Calculated properties

formula & case & functional & length of the new Ti-O bond in the product [Å] \\
\hline
α-Al$_{2}$O$_{3}$(0001), chlorinated, 5.1 terminal Cl plus 5.1 bridging OH per nm² & reaction O-H* + Ti(OiPr)4 → O-Ti(OiPr)3* + iPrOH (first ligand exchange), 1.37 nm² supercell & r²SCAN+rVV10 & 2.12 \\